Calculated properties

r2SCAN + SOC gives Ba2OTe [P4/nmm] a carrier concentration n = p in the undoped material at 900 K of 3.6e+14 cm^-3.
HSE06 + SOC predicts that trizirconium tetranitride [Pnma] has a carrier concentration n = p in the undoped material at 900 K of 9.4e+14 cm^-3.
r2SCAN + SOC gives zirconium(IV) selenide [P63mc] (remark: The undoped crystal's own electrons and holes change the coefficient by 10 μV/K or more up to 10¹⁸ per cm³ at 600 K and up to 10¹⁹ at 900 K, and the second set's often at heavier doping and lower temperature too. Those values hang on the gap, and on giving electrons and holes the same relaxation time. r2SCAN usually makes a gap too narrow. HSE06 gives these bands a gap of 0.92 eV) a carrier concentration n = p in the undoped material at room temperature of 3.9e+14 cm^-3.
HSE06 + SOC predicts that ZnTe [P6422] has a carrier concentration n = p in the undoped material at 600 K of 9e+13 cm^-3.
HSE06 + SOC gives MgPd2PtO6 [Cmmm] a carrier concentration n = p in the undoped material at room temperature of 3.3e+16 cm^-3.
HSE06 + SOC gives marcasite iron ditelluride a carrier concentration n = p in the undoped material at 600 K of 2.9e+15 cm^-3 and a carrier concentration n = p in the undoped material at 900 K of 2.3e+17 cm^-3.
r2SCAN + SOC predicts that Sr2CdUO6 [P21/c] has a carrier concentration n = p in the undoped material at 900 K of 1.9e+16 cm^-3.
r2SCAN + SOC gives LaYCu2O2S2 [P4mm] a carrier concentration n = p in the undoped material at 900 K of 8.8e+14 cm^-3.
HSE06 + SOC gives WSeS [P-3m1] a carrier concentration n = p in the undoped material at 600 K of 2.4e+14 cm^-3.
r2SCAN + SOC predicts that Sr2ZnHfS5 [Cmc21] has a carrier concentration n = p in the undoped material at 600 K of 1.6e+14 cm^-3.
HSE06 + SOC predicts that Ba3Sn2 [P43212] has a carrier concentration n = p in the undoped material at room temperature of 1.1e+14 cm^-3.
HSE06 + SOC predicts that BaYAgSe2S [Cmcm] has a carrier concentration n = p in the undoped material at 900 K of 1.3e+14 cm^-3.
HSE06 + SOC predicts that TlBa2SbO6 [Fm-3m] has a carrier concentration n = p in the undoped material at 600 K of 1.6e+15 cm^-3.
r2SCAN + SOC gives Al3BC [P63/mmc] (remark: The undoped crystal's own electrons and holes change the coefficient by 10 μV/K or more up to 10¹⁸ per cm³ at 600 K and up to 10¹⁹ at 900 K, and the second set's often at heavier doping and lower temperature too. Those values hang on the gap, and on giving electrons and holes the same relaxation time. r2SCAN usually makes a gap too narrow. HSE06 gives these bands a gap of 0.99 eV) a carrier concentration n = p in the undoped material at room temperature of 3.1e+13 cm^-3.
HSE06 + SOC gives BaAuTeF [P4/nmm] a carrier concentration n = p in the undoped material at 600 K of 1.3e+14 cm^-3.
r2SCAN + SOC gives ZnTaO3 [P-1] a carrier concentration n = p in the undoped material at 900 K of 4.1e+14 cm^-3.
HSE06 + SOC predicts that La2Cu2O2TeSe [P4mm] has a carrier concentration n = p in the undoped material at 900 K of 9.2e+13 cm^-3.
r2SCAN + SOC gives SrMg5Sb4 [P-3m1] (remark: The undoped crystal's own electrons and holes change the coefficient by 10 μV/K or more up to 10¹⁸ per cm³ at 600 K and up to 10¹⁹ at 900 K, and the second set's often at heavier doping and lower temperature too. Those values hang on the gap, and on giving electrons and holes the same relaxation time. r2SCAN usually makes a gap too narrow. HSE06 gives these bands a gap of 0.71 eV) a carrier concentration n = p in the undoped material at room temperature of 3.9e+13 cm^-3.
r2SCAN + SOC gives ordered Mg0.75Cd0.125Zn0.125O [P4/mmm] a carrier concentration n = p in the undoped material at 900 K of 1.5e+14 cm^-3.
r2SCAN + SOC gives diantimony trisulfide [P-1] a carrier concentration n = p in the undoped material at 900 K of 1e+15 cm^-3.
HSE06 + SOC gives BiIn3S6 [P21/m] a carrier concentration n = p in the undoped material at 900 K of 1.3e+15 cm^-3.
HSE06 + SOC gives Ba2Ag2ZnO2Se2 [Cmce] a carrier concentration n = p in the undoped material at 900 K of 2.7e+14 cm^-3.
r2SCAN + SOC predicts that Ag3InAl2Se6 [I-4] (remark: The undoped crystal's own electrons and holes change the coefficient by 10 μV/K or more up to 10¹⁸ per cm³ at 900 K, and the second set's often at heavier doping and lower temperature too. Those values hang on the gap, and on giving electrons and holes the same relaxation time. r2SCAN usually makes a gap too narrow. HSE06 gives these bands a gap of 1.75 eV) has a carrier concentration n = p in the undoped material at 600 K of 1.8e+14 cm^-3.
HSE06 + SOC gives VFe4AlSi2 [R-3m] a carrier concentration n = p in the undoped material at 900 K of 1.3e+17 cm^-3.